Relaxed structures from a DFT study of the step O-H* + Si(nPr)Cl3 → O-Si(nPr)Cl2* + HCl on hydroxylated monoclinic HfO2(-111), with 2.3 terminal OH and 2.3 bridging OH per nm²

They can include metastable forms, forms that only their symmetry keeps from distorting, and reference structures, such as a clean host or a free molecule. Many lattices were held, and may come from another functional. Learned potentials proposed many of the starting structures, and made any amorphous part.

A slab (3 C, 2 Cl, 18 H, 36 Hf, 78 O and 1 Si atoms), relaxed in r2SCAN+rVV10 with the first 45 atoms held:
138
Lattice="11.8704 0 0 -4.9449 11.0328 0 0 0 26" pbc="T T F"
H 5.751 0.775 4.754
H 0.148 4.439 4.75
H 6.411 8.122 4.751
O 6.536 0.742 5.306
O 0.933 4.409 5.303
O 7.196 8.091 5.304
H 7.313 2.317 5.539
H 1.708 5.995 5.537
H -3.897 9.674 5.537
O 7.827 3.063 5.944
O 2.221 6.74 5.943
O -3.384 10.418 5.944
O 10.59 0.437 6.467
O 4.985 4.115 6.467
O -0.62 7.793 6.467
O 4.18 0.523 6.641
O -1.425 4.201 6.641
O 4.84 7.878 6.641
Hf 9.5 2.307 7.013
Hf 3.895 5.984 7.013
Hf -1.71 9.662 7.013
O 1.743 1.992 7.059
O 8.008 5.67 7.058
O 2.403 9.348 7.057
Hf 6.26 0.164 7.235
Hf 3.756 2.563 7.218
Hf 0.655 3.841 7.234
Hf -1.849 6.241 7.217
Hf 6.92 7.519 7.234
Hf 4.416 9.918 7.217
O 8.253 0.694 7.278
O 2.648 4.372 7.278
O -2.957 8.05 7.277
Hf 0.508 0.409 7.537
Hf 6.774 4.087 7.537
Hf 1.168 7.764 7.537
O 5.817 2.115 7.938
O 0.213 5.793 7.937
O 6.478 9.47 7.937
O -0.555 2.245 8.128
O 5.71 5.923 8.128
O 0.105 9.6 8.128
O 8.502 3.201 8.479
O 2.897 6.879 8.478
O -2.708 10.556 8.478
O 3.695 2.753 9.181
O -1.909 6.445 9.187
O 4.359 10.118 9.184
O 6.602 0.142 9.535
O 1.006 3.819 9.532
O 7.281 7.508 9.544
O 0.21 0.292 9.689
O 6.477 3.984 9.686
O 0.864 7.662 9.69
Hf 5.492 1.976 10.037
Hf 6.152 9.333 10.041
Hf -0.12 5.659 10.05
Hf -0.268 2.273 10.285
Hf 5.998 5.964 10.287
Hf 0.383 9.635 10.334
O 4.225 0.411 10.39
O 9.624 1.677 10.413
O -1.381 4.084 10.359
O 4.021 5.371 10.415
O 4.883 7.774 10.355
O -1.592 9.032 10.425
Hf 8.512 3.49 10.499
Hf 2.9 7.182 10.497
Hf -2.69 10.841 10.506
Hf 8.356 0.12 10.725
Hf 2.756 3.807 10.713
Hf -2.829 7.457 10.756
O 1.779 1.778 11.109
O 8.04 5.476 11.115
O 2.409 9.165 11.109
O 7.229 1.943 11.238
O 1.634 5.638 11.234
O -3.975 9.303 11.272
O 4.561 3.03 11.567
O -1.055 6.657 11.605
O 5.203 10.357 11.591
O -0.281 2.524 12.31
O 5.995 6.241 12.318
O 0.309 9.845 12.389
O 8.793 3.482 12.642
O 3.21 7.204 12.651
O -2.382 10.84 12.728
O 2.421 3.69 12.786
O 3.084 11.025 12.822
O -3.117 7.362 12.876
Hf 1.466 1.692 13.243
Hf 7.729 5.348 13.241
Hf 2.102 9.039 13.246
O 5.594 1.422 13.492
Hf 7.593 1.929 13.549
Hf 4.494 3.266 13.522
O -0.006 5.042 13.486
Hf 1.992 5.607 13.531
O 6.248 8.763 13.501
Hf -3.676 9.304 13.516
Hf -1.086 6.799 13.627
Hf 5.125 10.574 13.553
O 0.225 0.103 13.735
O 6.513 3.785 13.733
O 0.909 7.429 13.695
Hf -1.271 3.434 13.778
Hf 4.991 7.156 13.779
Hf -0.586 10.928 13.9
O 4.065 5.27 14.14
O 9.662 1.559 14.157
O 3.263 1.77 14.232
O 9.505 5.243 14.263
O 3.921 9.014 14.306
O -1.564 8.921 14.432
O 0.424 2.705 14.825
O 6.686 6.392 14.836
O 1.161 10.082 14.81
H 0.941 3.461 15.224
H 7.213 7.098 15.271
H 1.656 10.792 15.287
O 1.724 4.966 15.44
O 7.315 1.392 15.486
O -3.73 8.707 15.473
H 2.498 4.933 16.01
H 8.089 1.39 16.055
Si -2.211 8.777 16.092
Cl -0.899 6.957 16.265
Cl -1.368 10.879 16.389
H 7.496 7.536 17.821
C -2.571 8.709 17.946
H -2.933 6.58 18.117
H -3.099 9.642 18.181
C 8.44 7.52 18.378
H -1.629 8.731 18.507
C 8.148 7.538 19.875
H 7.526 6.689 20.172
H 7.624 8.455 20.161
H -2.795 7.494 20.454

A slab (3 C, 2 Cl, 18 H, 36 Hf, 78 O and 1 Si atoms), relaxed in rev-vdW-DF2 with the first 45 atoms held:
138
Lattice="11.8704 0 0 -4.9449 11.0328 0 0 0 26" pbc="T T F"
H 5.751 0.775 4.754
H 0.148 4.439 4.75
H 6.411 8.122 4.751
O 6.536 0.742 5.306
O 0.933 4.409 5.303
O 7.196 8.091 5.304
H 7.313 2.317 5.539
H 1.708 5.995 5.537
H -3.897 9.674 5.537
O 7.827 3.063 5.944
O 2.221 6.74 5.943
O -3.384 10.418 5.944
O 10.59 0.437 6.467
O 4.985 4.115 6.467
O -0.62 7.793 6.467
O 4.18 0.523 6.641
O -1.425 4.201 6.641
O 4.84 7.878 6.641
Hf 9.5 2.307 7.013
Hf 3.895 5.984 7.013
Hf -1.71 9.662 7.013
O 1.743 1.992 7.059
O 8.008 5.67 7.058
O 2.403 9.348 7.057
Hf 6.26 0.164 7.235
Hf 3.756 2.563 7.218
Hf 0.655 3.841 7.234
Hf -1.849 6.241 7.217
Hf 6.92 7.519 7.234
Hf 4.416 9.918 7.217
O 8.253 0.694 7.278
O 2.648 4.372 7.278
O -2.957 8.05 7.277
Hf 0.508 0.409 7.537
Hf 6.774 4.087 7.537
Hf 1.168 7.764 7.537
O 5.817 2.115 7.938
O 0.213 5.793 7.937
O 6.478 9.47 7.937
O -0.555 2.245 8.128
O 5.71 5.923 8.128
O 0.105 9.6 8.128
O 8.502 3.201 8.479
O 2.897 6.879 8.478
O -2.708 10.556 8.478
O 3.691 2.751 9.194
O -1.913 6.444 9.201
O 4.355 10.117 9.198
O 1.009 3.821 9.547
O 6.605 0.142 9.55
O 7.284 7.509 9.558
O 0.21 0.288 9.705
O 6.476 3.979 9.702
O 0.864 7.658 9.706
Hf 5.492 1.975 10.051
Hf -0.119 5.659 10.065
Hf 6.152 9.332 10.055
Hf -0.266 2.273 10.309
Hf 6.001 5.963 10.311
O 4.222 0.41 10.413
O 9.624 1.672 10.428
O -1.384 4.082 10.38
O 4.019 5.364 10.429
O 4.88 7.771 10.377
O -1.592 9.026 10.441
Hf 0.385 9.634 10.361
Hf 8.506 3.482 10.518
Hf 2.894 7.175 10.516
Hf -2.697 10.835 10.523
Hf 2.755 3.8 10.745
Hf 8.354 0.114 10.758
Hf -2.83 7.451 10.787
O 1.776 1.776 11.139
O 8.037 5.472 11.145
O 2.409 9.162 11.14
O 7.225 1.936 11.275
O 1.629 5.63 11.272
O -3.978 9.296 11.309
O 4.564 3.023 11.603
O -1.05 6.651 11.641
O 5.208 10.352 11.626
O -0.29 2.515 12.348
O 5.985 6.229 12.356
O 0.303 9.835 12.428
O 8.795 3.477 12.677
O 3.212 7.197 12.687
O 2.42 3.68 12.832
O -2.38 10.836 12.763
O -3.12 7.35 12.919
O 3.084 11.016 12.868
Hf 1.465 1.683 13.29
Hf 7.729 5.339 13.286
Hf 2.101 9.032 13.294
O 5.594 1.41 13.54
O -0.006 5.032 13.534
O 6.249 8.75 13.54
Hf 7.594 1.923 13.608
Hf 4.492 3.253 13.569
Hf 1.993 5.601 13.587
Hf -3.671 9.296 13.569
Hf 5.125 10.561 13.601
Hf -1.091 6.792 13.675
O 0.226 0.095 13.8
Hf -1.272 3.422 13.838
O 6.513 3.777 13.797
Hf 4.99 7.143 13.839
O 0.907 7.423 13.758
Hf -0.591 10.912 13.96
O 9.658 1.549 14.226
O 4.061 5.258 14.209
O 3.259 1.758 14.301
O 9.502 5.234 14.332
O 3.921 9.003 14.373
O -1.573 8.914 14.487
O 0.427 2.696 14.887
O 6.69 6.383 14.897
O 1.163 10.071 14.872
H 0.951 3.464 15.292
H 7.223 7.107 15.328
H 1.664 10.799 15.348
O 1.715 4.953 15.509
O -3.749 8.682 15.536
O 7.305 1.371 15.554
H 8.086 1.367 16.132
H 2.498 4.913 16.082
Si -2.224 8.76 16.178
Cl -0.887 6.95 16.335
Cl -1.374 10.867 16.468
H 7.463 7.501 17.906
C -2.601 8.688 18.039
H 8.922 6.546 18.2
H -3.138 9.627 18.272
C 8.415 7.49 18.467
H -1.651 8.714 18.603
C 8.121 7.5 19.969
H 7.497 6.64 20.263
H 7.588 8.42 20.262
H -2.816 7.455 20.554

A slab (3 C, 2 Cl, 18 H, 36 Hf, 78 O and 1 Si atoms), relaxed in PBEsol with the first 45 atoms held:
138
Lattice="11.8704 0 0 -4.9449 11.0328 0 0 0 26" pbc="T T F"
H 5.751 0.775 4.754
H 0.148 4.439 4.75
H 6.411 8.122 4.751
O 6.536 0.742 5.306
O 0.933 4.409 5.303
O 7.196 8.091 5.304
H 7.313 2.317 5.539
H 1.708 5.995 5.537
H -3.897 9.674 5.537
O 7.827 3.063 5.944
O 2.221 6.74 5.943
O -3.384 10.418 5.944
O 10.59 0.437 6.467
O 4.985 4.115 6.467
O -0.62 7.793 6.467
O 4.18 0.523 6.641
O -1.425 4.201 6.641
O 4.84 7.878 6.641
Hf 9.5 2.307 7.013
Hf 3.895 5.984 7.013
Hf -1.71 9.662 7.013
O 1.743 1.992 7.059
O 8.008 5.67 7.058
O 2.403 9.348 7.057
Hf 6.26 0.164 7.235
Hf 3.756 2.563 7.218
Hf 0.655 3.841 7.234
Hf -1.849 6.241 7.217
Hf 6.92 7.519 7.234
Hf 4.416 9.918 7.217
O 8.253 0.694 7.278
O 2.648 4.372 7.278
O -2.957 8.05 7.277
Hf 0.508 0.409 7.537
Hf 6.774 4.087 7.537
Hf 1.168 7.764 7.537
O 5.817 2.115 7.938
O 0.213 5.793 7.937
O 6.478 9.47 7.937
O -0.555 2.245 8.128
O 5.71 5.923 8.128
O 0.105 9.6 8.128
O 8.502 3.201 8.479
O 2.897 6.879 8.478
O -2.708 10.556 8.478
O 3.697 2.757 9.181
O -1.908 6.449 9.187
O 4.361 10.122 9.184
O 6.602 0.147 9.538
O 1.006 3.824 9.534
O 7.281 7.512 9.545
O 0.213 0.292 9.688
O 6.479 3.983 9.685
O 0.868 7.663 9.689
Hf 5.491 1.973 10.032
Hf -0.121 5.657 10.045
Hf 6.153 9.329 10.036
Hf -0.264 2.277 10.285
Hf 6.001 5.968 10.288
O 4.88 7.773 10.348
Hf 0.386 9.639 10.337
O 4.222 0.412 10.383
O 9.626 1.681 10.421
O -1.384 4.084 10.35
O 4.021 5.374 10.422
O -1.59 9.035 10.433
Hf 8.508 3.491 10.501
Hf 2.895 7.184 10.5
Hf -2.695 10.841 10.51
Hf 8.358 0.124 10.728
Hf 2.758 3.812 10.716
Hf -2.827 7.462 10.761
O 1.773 1.782 11.111
O 8.033 5.478 11.118
O 2.405 9.168 11.113
O 7.228 1.943 11.245
O 1.632 5.637 11.241
O -3.976 9.301 11.278
O 4.562 3.028 11.565
O -1.055 6.654 11.603
O 5.204 10.353 11.587
O -0.282 2.534 12.31
O 5.99 6.249 12.319
O 0.307 9.854 12.39
O 8.792 3.488 12.644
O 3.206 7.206 12.654
O -2.384 10.845 12.731
O 2.428 3.693 12.786
O 3.089 11.03 12.819
O -3.116 7.362 12.874
Hf 1.462 1.695 13.25
Hf 7.727 5.353 13.246
Hf 2.093 9.046 13.255
O 5.596 1.436 13.506
Hf 7.597 1.936 13.539
Hf 4.492 3.267 13.519
O -0.002 5.049 13.494
Hf 1.995 5.613 13.524
O 6.249 8.771 13.512
Hf -3.671 9.308 13.519
Hf 5.123 10.572 13.549
Hf -1.091 6.797 13.625
O 0.224 0.105 13.744
O 6.514 3.789 13.749
O 0.908 7.431 13.715
Hf -1.264 3.434 13.786
Hf 4.993 7.158 13.786
Hf -0.584 10.932 13.909
O 9.659 1.565 14.166
O 3.265 1.773 14.235
O 4.059 5.275 14.156
O 9.509 5.246 14.263
O 3.922 9.019 14.302
O -1.57 8.921 14.428
O 0.434 2.723 14.818
O 6.695 6.412 14.831
O 1.169 10.112 14.806
H 0.97 3.522 15.196
H 7.234 7.157 15.235
H 1.684 10.88 15.24
O 1.716 4.901 15.423
O 7.32 1.31 15.465
O -3.744 8.651 15.469
H 8.128 1.272 16.003
H 2.515 4.836 15.972
Si -2.216 8.758 16.099
Cl -0.913 6.949 16.268
Cl -1.395 10.872 16.378
H 7.541 7.475 17.879
C -2.568 8.721 17.96
H -2.839 6.587 18.211
H -3.12 9.659 18.172
C 8.492 7.524 18.442
H -1.607 8.793 18.505
C 8.2 7.588 19.936
H 7.634 8.501 20.193
H 7.607 6.72 20.272
H -2.735 7.604 20.522
